Calculated properties

* HCO adsorbed on the Rh(211) surface with 1.7 preadsorbed Cp ligands per nm², 1.78 nm² cell: r²SCAN+rVV10//rev-vdW-DF2 (remark: the same calculation in rev-vdW-DF2 missed its lab check on clean surfaces; the search may have missed a lower arrangement of the layer; the slab's lower magnetic state isn't used) formation energy (against CH4(g), H2O(g) and H2(g)) 1.09 eV
* CH3C(O)CHC(CH2)O adsorbed on Ir(100): optB88-vdW//rev-vdW-DF2 (remark: the same calculation in rev-vdW-DF2 missed its lab check) formation energy (against CH4(g), H2O(g) and H2(g)) 3.64 eV
* cyclo[CCHCHCHCH] adsorbed on Al-terminated RuAl(100) precovered with 3.7 I per nm², 1.07 nm² cell: r²SCAN+rVV10//rev-vdW-DF2 (remark: the same calculation in rev-vdW-DF2 missed its lab check on clean surfaces) formation energy (against CH4(g) and H2(g)) 6.46 eV, change in adsorption energy from the clean surface (positive if weaker) 0.23 eV
* TaH2Cp2 adsorbed on N-terminated ε-TaN(10-11): r²SCAN+rVV10//rev-vdW-DF2 (remark: the same calculation in rev-vdW-DF2 missed its lab check; an adsorbate's ring lies on the surface, and has nearly left its metal) formation energy (against Ta(s), CH4(g) and H2(g)) 7.91 eV